Calculated properties

Task: estimate the PW6B95-D3(BJ) on a saddle from the learned potential OrbMol-v2 result for the formation of Ru(N(CH₃)₂)F₄ and SiH₃F from RuF₅ and SiH₃N(CH₃)₂ by gas-phase ligand exchange (remark: not checked against measurements; DFT didn't confirm this saddle).
Answer: TS electronic energy relative to isolated reactants (doublet surface) -95.1 kJ mol⁻¹

Q: What does PBE0-D3(BJ) on a saddle from the learned potential OrbMol-v2 give for the gas-phase ligand exchange Rh(Me-amd)(CO)2 + Al(CH3)3 → Rh(CH3)(CO)2 + Al(Me-amd)(CH3)2 (Me-amd: N,N'-dimethylacetamidinate) (remark: not checked against measurements; DFT didn't confirm this saddle)?
A: The saddle-point electronic energy relative to the reactant asymptote on the singlet PES (step 2 of 2) is -148.0 kJ mol⁻¹.

Task: estimate the PW6B95-D3(BJ) on a saddle from the learned potential OrbMol-v2 result for the gas-phase conversion of RuCl₄ to Ru(SiCl₃)Cl₃ via silylation by Si₂Cl₆ with release of SiCl₄ (remark: not checked against measurements; DFT didn't confirm this saddle; a ground state's spin is unsure).
Answer: relative electronic energy ΔE of the singlet TS (separated reactants as zero) 78.7 kJ mol⁻¹